Within rVV10, a 2D slab of Se₄TaW (space group Pmma) (2 layers) is found to have a WF of 5.45 eV. Within PET-OMat-S (machine-learned potential), molybdenum substituting for manganese (Mo(Mn)) in B₂Hf₂Mn (space group P4/mbm) (1 in 6) is found to have an energy of substitution of 0.43 eV. Within r2SCAN+rVV10, sodium substituting for vanadium (Na(V)) in LuO₄V (space group C2/c) (1 in 4) is found to have a cell spin magnetic moment of 4 μB and a largest on-site spin moment of 0.781 μB. BiGa₂P (space group I4̄2d) was studied in PET-MAD-S 1.6 (machine-learned potential), where its ΔHf equals -0.20 eV/atom.